formula	symmetry	case	functional	remark	result
ordered Ga$_{0.875}$Al$_{0.125}$As	F-43m	Ru in an interstitial position, chemically ordered alloy	r²SCAN with HSE06 band edges	a lower state may be missing	zero-phonon energy for electron capture at a centre of charge +1 0.87 eV; lattice reorganization energy λ (e⁻ capture, initial q = +1) 0.13 eV; ⟨ħω⟩ (e⁻ capture, initial q = +1) 24 meV; lower limit on the Huang–Rhys factor for electron capture by a center of charge +1 5.3; configuration-coordinate crossing-point barrier for electron capture by the +1 charge state 1.05 eV; emission FWHM at 300 K for electron capture in charge state +1 0.20 eV
sphalerite (zinc sulfide)	-	Hf incorporated on the Zn sublattice	hybrid DFT (HSE06)	-	zero-phonon line for hole capture in charge state +1 2.14 eV; lattice reorganization energy λ (h⁺ capture, initial q = +1) 0.36 eV; average vibrational quantum for hole capture by a center of charge +1 35 meV; Huang–Rhys factor S (lower bound, hole capture, q = +1) 10.2; classical hole capture barrier (q = +1) 2.20 eV; emission peak energy for radiative hole capture in charge state +1 1.78 eV
ordered Mg$_{0.5}$Zn$_{0.5}$Se	P-4m2	K in an interstitial position, chemically ordered alloy	hybrid DFT (HSE06)	the carriers may be the host's own; a lower state may be missing; this method missed its lab check on levels	zero-phonon line for hole capture in charge state 0 2.67 eV; lattice reorganization energy λ (h⁺ capture, initial q = 0) 0.62 eV; emission peak energy for radiative hole capture in charge state 0 2.05 eV; full width at half maximum of the emission band at 300 K for hole capture at charge 0 0.43 eV
cubic boron nitride	-	Rh incorporated on the B sublattice	DD-RSH-CAM	-	zero-phonon line for hole capture in charge state -1 3.66 eV; lattice reorganization energy λ (h⁺ capture, initial q = -1) 0.39 eV; average vibrational quantum for hole capture by a center of charge -1 155 meV; Huang–Rhys factor S (lower bound, hole capture, q = -1) 2.5; classical hole capture barrier (q = -1) 6.80 eV; emission peak energy for radiative hole capture in charge state -1 3.27 eV